First-principles data

1. RaSr₄O₅ in C2/m, monoclinic: mBJ calculated energy band gap 4.45 eV